reaction NbH3Cp2(g) + 4 SiH2Cl2(g) → NbSi2(s) + 2 SiCl2(g) + 5 C2H2(g) + 7/2 H2(g) + 4 HCl(g) by CCSD(T) with measured sublimation enthalpies and rev-vdW-DF2's formation energy of the solid => reaction enthalpy at 298 K 14.32 eV
an isolated pair of neutral Li and Kr atoms, lowest electronic state found, relative to the separate atoms by scalar-relativistic r²SCAN (remark: not checked against measurements) => potential energy of interaction with the atoms 1.4 Å apart 8.111 eV, potential energy of interaction with the atoms 1.5 Å apart 5.570 eV, potential energy of interaction with the atoms 1.6 Å apart 3.817 eV, potential energy of interaction with the atoms 1.8 Å apart 1.799 eV, potential energy of interaction with the atoms 2 Å apart 0.871 eV, potential energy of interaction with the atoms 2.2 Å apart 0.450 eV
gas-phase reaction ZrCl3(SMe) → ZrCl3 + SMe by PBE0-D3(BJ) => Zr-S bond distance to the departing ligand in the reactant complex 2.380 Å, total Wiberg-Mayer bond index to the leaving ligand 1.13, relaxed bond stiffness (inverse compliance) of the bond being cleaved 228 N/m, net Bader charge on the leaving group in the reactant -0.45 e, De (frozen fragment geometries) 376 kJ/mol
titanium at a Σ = 27 (115)[1-10] symmetrical tilt boundary in an fcc copper bicrystal, Γ = 1/1.00 atoms/nm² by DFT-PBEsol (remark: only its sign in r2SCAN was checked against measurements) => change in Griffith work of interfacial separation per solute atom (Rice-Wang, negative if embrittling), solute at the energetically preferred site on either fracture surface 0.23 eV
amorphous In-Ga-Zn oxide (In:Ga:Zn = 3:2:1), Ga atom (bonded to 5 O; 3.53 Å from the defect) at an O vacancy holding one H (charge +1; as H on metal; the missing O was bonded to 2 In and 2 Ga; nearest metals In at 2.0 Å, Ga at 2.3 Å, In at 2.3 Å, Ga at 2.4 Å and In at 2.9 Å) by HSE06 on r²SCAN geometries (remark: such values missed their lab check; a learned potential made the glass) => NQCC C_Q for Ga-71 20.4 MHz
La3PbC in No. 221, r2SCAN-relaxed structure by r²SCAN + spin-orbit coupling + Boltzmann transport with a constant mean free path (remark: the same calculation in r2SCAN missed its lab check) => effective carrier density derived from the magnitude of the averaged Hall coefficient at 295 K 0.861 ×10²² cm⁻³, μH(295 K) per nm of mean free path 2.81 cm²/Vs
aqueous conversion of [BiCl3(H2O)3] (octahedral, singlet) to [BiCl3(H2O)2] (square pyramidal, singlet), reaction balanced with liquid water by PBE0-D3(BJ)/SMD//B3LYP-D4 with no outer waters (remark: not checked against measurements) => standard Gibbs energy change (ΔG°, 25 °C) -9.8 kJ/mol
a-InGaZnO (In:Ga:Zn = 3:1:1), Ga atom (bonded to 4 O; to 5 O without the defect; 3.98 Å from the defect) at an O vacancy (charge 0; the missing O was bonded to 2 In and 1 Zn; nearest metals In at 2.0 Å, Zn at 2.1 Å, In at 2.6 Å, In at 2.7 Å and Ga at 3.4 Å) by DFT-r2SCAN (remark: such values missed their lab check; a learned potential made the glass; it may ionize in a larger cell; the sign means little, as η is near 1) => NQCC C_Q for Ga-71 13.4 MHz, EFG asymmetry parameter η 0.93